DFT results

1. V₂Zn₃ (I4/mmm): DFT (r2SCAN) density of states at the Fermi level 0.36 per eV per atom